When the product complex of the gas-phase ligand exchange WH(O)2Cl + AlH3 → WH2(O)2 + AlH2Cl (singlet) is calculated with ωB97X-D3(BJ), the d(Al–Cl) for the bond formed by the reaction is 2.44 angstrom and the bond order (Mayer) of the Al–Cl bond formed on going from reactants to products is 0.46.

We ran ωB97X-D3(BJ) on the product complex of the gas-phase ligand exchange Ti(CH3)CpCl2 + Al(CH3)3 → Ti(CH3)2CpCl + Al(CH3)2Cl (singlet) and found that its d(Al–Cl) for the bond formed by the reaction is 2.26 angstrom and its bond order (Mayer) of the Al–Cl bond formed on going from reactants to products is 0.64.

When the protolysis reaction Al(CH3)2Cl(g) + CH3C(O)OH(g) → Al(CH3C(O)O)(CH3)2(g) + HCl(g) is calculated with ωB97X-D3(BJ), the Al–Cl interatomic distance for the bond that reacts in the first reactant is 2.11 angstrom, the Mayer bond order of the reacting Al-Cl bond in the first reactant is 1.14, the Al partial charge in the first reactant (Hirshfeld scheme) is 0.58 e, the second reactant's reacting H–O bond length is 0.97 angstrom and the MBO of the reacting H–O bond in reactant 2 is 0.95.

When an intermediate complex in the ligand exchange RuCl2(CO)3 + Al(CH3)3 → Ru(CH3)Cl(CO)3 + Al(CH3)2Cl in the gas phase (spin singlet, original and newly formed bonds coexisting) is calculated with ωB97X-D3(BJ), the d(Al–Cl) for the bond formed by the reaction is 2.23 angstrom and the bond order (Mayer) of the Al–Cl bond formed on going from reactants to products is 0.67.

We ran ωB97X-D3(BJ) on the reactant-complex minimum on the gas-phase potential energy surface for the protolysis AlCl3 + CH3C(O)OH → Al(CH3C(O)O)Cl2 + HCl (spin singlet) and found that its Al-Cl bond length (bond that breaks during the reaction) is 2.16 angstrom, its aluminum-chlorine bond order from Mayer analysis for the bond that the reaction breaks is 0.96, its H-O bond length (bond that breaks during the reaction) is 1.00 angstrom, its hydrogen-oxygen bond order from Mayer analysis for the bond that the reaction breaks is 0.85, its d(Al–O) for the bond formed by the reaction is 1.86 angstrom and its bond order (Mayer) of the Al–O bond formed on going from reactants to products is 0.64.

When the gas-phase formation of Al(CH3)2Br and HCl from Al(CH3)2Cl and HBr by protonolysis is calculated with ωB97X-D3(BJ), the Al–Cl interatomic distance for the bond that reacts in the first reactant is 2.11 angstrom, the Mayer bond order of the reacting Al-Cl bond in the first reactant is 1.14, the Al partial charge in the first reactant (Hirshfeld scheme) is 0.58 e, the second reactant's reacting H–Br bond length is 1.42 angstrom and the MBO of the reacting H–Br bond in reactant 2 is 0.99.